Compound, Symmetry, Method, Result
Rb3NiO3, C2/m, r²SCAN+U, effective mass of holes in the b direction 3.9 m_e; hole effective mass along the a axis 9.8 m_e
KVF6 (potassium vanadium fluoride), R-3, r2SCAN, ab-plane hole mass 7.6 m_e; hole mass parallel to the c-axis 15 m_e